crystal & symmetry & case & theory & remark & result \\
\hline
IrMnMoSi & F-43m & (110) facet, 8.4 Å thin film & r2SCAN+rVV10 & doubtful & magnetic moment 0.51 μB/atom \\
Al3NiPtRh & P4mm & neutral nitrogen at an interstitial site, 24-atom simulation cell, with respect to the elemental phases & MACE-MPA-0 (machine-learned potential) & doubtful & formation energy 0.68 eV \\
Pt4SSe2Te5 & P3m1 & neutral selenium vacancy (site 2 of 2), 36-atom supercell & r2SCAN+rVV10 & - & density of states within about 0.4 eV of the Fermi level 0.371 states/eV per atom \\
2H-S2Sn & - & bromine substituting for sulfur, substituted fraction x = 1/18 & rev-vdW-DF2 & - & substitution energy -0.06 eV \\
SnTe2 & R-3m & freestanding sheet, 2L & rev-vdW-DF2 & - & mean distance to the nearest neighbour 3.023 Å; height between the outermost atoms 21.26 Å; mean spacing of the layers 11.97 Å \\
Ba2Au & Fd-3m & (001) surface, 9.9 Å film & r2SCAN+SOC & doubtful: it includes the strain energy of another functional's geometry & surface energy 0.36 J/m2 \\
RhS2Sb3Se6 & C2/m & - & LAK & doubtful: it includes the strain energy of another functional's geometry & energy of mixing from RhSb3S8 and RhSb3Se8 in the R-3m structure 3.405 meV/atom \\
AsBaNb & P4/nmm & neutral arsenic-on-niobium antisite defect, 24-atom supercell & r2SCAN meta-GGA & - & density of states within about 0.4 eV of the Fermi level 0.473 states/eV per atom \\
Ag3Ba2In6 & P31m & neutral indium vacancy (4-fold site), 33-atom simulation cell, with respect to the elemental phases & PET-OMat-S (machine-learned potential) & - & formation energy 1.12 eV \\
RhRuZr4 & P4/mmm & (101) facet, 12.5 Å thin film & optB88-vdW & doubtful: it includes the strain energy of another functional's geometry & surface energy 2.08 J/m2 \\
CdSe & Fm-3m & In substituting for Cd, 1 in 27 & mBEEF & - & theoretical gap between filled and empty levels 0.000 eV \\
Co3Ni & P-6m2 & - & AM05 & - & magnetic moment 1.33 μB/atom \\